Calculated properties

crystal; system; functional; remark; result
amorphous HfO2 with 6.7 OH per nm²; "reaction Hf(NEtMe)4 → HfC12H32N4(H)* (in which the surface's O-H bond parts, with what it took from the surface in brackets; Hf(NEtMe)4 = tetrakis(ethylmethylamido)hafnium) at a full inhibitor layer of aniline (bound by aniline + OH* → C6H6N* + H2O; 4.2 per nm²), less one molecule per cell,, 1.19 nm² cell, gas at 10 Pa"; transition-state theory on ωB97M-V//r2SCAN+rVV10; "not checked against measurements; crowded by its periodic images; one patch of a glass that a learned potential made; the product can fall back, so it assumes a further step that takes 1 s; with estimated vibrations"; "log₁₀ of the net reaction rate per surface site (s⁻¹) at 150 °C, side reactions ignored -3.7; log₁₀ of the net reaction rate per surface site (s⁻¹) at 250 °C, side reactions ignored -6.9; log₁₀ of the net reaction rate per surface site (s⁻¹) at 350 °C, side reactions ignored -9.0"
one W atom on free-standing monolayer 1H-MoS2 with O in place of both S atoms of one column; -; RPBE on r2SCAN+rVV10 geometries; the same calculation in r2SCAN+rVV10 missed its lab check; "penetration transition-state energy vs. free atom -0.34 eV; energy change from an adatom on the pristine sheet to the transition state for crossing the sheet 0.96 eV"
Mg-doped monoclinic Hf0.5Zr0.5O2 (P21/c) with Mg on 6.25% of cation sites and charge-compensating vacancies on 3.12% of O sites; clamped to the polar phase's (001) plane at 0% biaxial strain, in its own lowest orientation, one quasi-random Hf15Zr15Mg2O62 cell; r2SCAN+rVV10; not checked against measurements; "shortest pseudocubic lattice parameter 5.045 Å; b_pc (a_pc ≤ b_pc ≤ c_pc) 5.220 Å; longest pseudocubic lattice constant 5.280 Å"
Sr_Hf at the 180° domain wall on (010) in polar orthorhombic Hf0.5Zr0.5O2 (space group Pca2_1); with the tetragonal pattern reversed and the polar layers in register, which is locally Pbca, cations ordered in planes that alternate along c, charge -2, defect at (0, 0, 0) of the non-polar parent's cell, one defect per 53 Å² of wall, wall moving with oxygen crossing the cation plane; r2SCAN+rVV10; not checked against measurements; ΔE‡ for motion of the undefected domain wall, same area of wall 0.743 eV